DFT results

VW3C2N2 (space group P3m1) | HSE06 | density of states within about 0.2 eV of the Fermi level: 0.204 states/eV per atom
La5Si4 (space group C2/m) | r2SCAN+SOC | density of states within about 0.2 eV of the Fermi level: 0.758 states/eV per atom
Hf2V3Mo2 (space group R-3m) | vdW-DF2 | density of states within about 0.2 eV of the Fermi level: 1.439 states/eV per atom
InMn2Rh3 (space group P4/mmm) | GGA-PBEsol | density of states within about 0.2 eV of the Fermi level: 0.619 states/eV per atom | spin polarisation near the Fermi level: 76.31 % | largest spin moment on one atom: 3.421 μB | magnetocrystalline anisotropy (positive for an easy axis): 0.086 meV/atom | magnetocrystalline anisotropy per volume (positive for an easy axis): 0.964 MJ/m³ | orbital moment of the most magnetic element: 0.028 μB
WC-type NbN (space group P-6m2), +2.25% shear strain between [1-100] and [0001] | r²SCAN | density of states within about 0.2 eV of the Fermi level: 0.091 states/eV per atom | energy relative to the unstrained cell: 3.910 meV/atom | shear stress: 5.097 GPa
PdV2Se6 (space group C2/m) | rev-vdW-DF2 | density of states within about 0.2 eV of the Fermi level: 0.683 states/eV per atom
ordered W1.5Mo1.5Pt (space group P-4m2), +2.4% (001) biaxial strain | optPBE-vdW | density of states within about 0.2 eV of the Fermi level: 0.892 states/eV per atom | energy relative to the unstrained cell: 15.51 meV/atom | mean in-plane stress, positive in tension: 6.374 GPa
VMnIrRh (space group Pmmm), +3% (001) biaxial strain | LDA | density of states within about 0.2 eV of the Fermi level: 0.877 states/eV per atom | mean Fermi velocity: 4.193 10⁵ m/s | spin polarisation near the Fermi level: -17.94 % | largest spin moment on one atom: 1.746 μB | orbital moment of the most magnetic element: 0.025 μB | energy relative to the unstrained cell: 29.14 meV/atom
Zn6N (space group P-31m), on the lattice of Cr6N | HSE06 | density of states within about 0.2 eV of the Fermi level: 0.305 states/eV per atom
Au2In (space group C2/m) | GGA-PBEsol | density of states within about 0.2 eV of the Fermi level: 0.268 states/eV per atom
Co3Zn2B2 (space group Cmmm) | PBEsol+SOC | density of states within about 0.2 eV of the Fermi level: 0.772 states/eV per atom | largest spin moment on one atom: 0.819 μB | largest orbital moment on one atom, in size: 0.037 μB
indium monobismuthide (space group P4/nmm), -3.6% equibiaxial strain in (100), other strain components zero | MS0 (remark: doubtful) | density of states within about 0.2 eV of the Fermi level: 0.223 states/eV per atom | mean Fermi velocity: 7.243 10⁵ m/s | energy relative to the unstrained cell: 23.11 meV/atom
Sr2ZrPt3Sb4 (space group P-4m2) | TM | density of states within about 0.2 eV of the Fermi level: 0.447 states/eV per atom
TaMoAuAl5 (space group Pmm2) | HSE06 | density of states within about 0.2 eV of the Fermi level: 0.231 states/eV per atom
V2AlO6 (space group C2/m) | optB88-vdW | density of states within about 0.2 eV of the Fermi level: 0.384 states/eV per atom | spin polarisation near the Fermi level: 86.71 % | largest spin moment on one atom: 0.487 μB
PdAuCu3 (space group C2/c) | r2SCAN+SOC | density of states within about 0.2 eV of the Fermi level: 0.295 states/eV per atom